* barium strontium oxide BaSr2O3 (No. 71): r2SCAN calculated electronic band gap 2.9 eV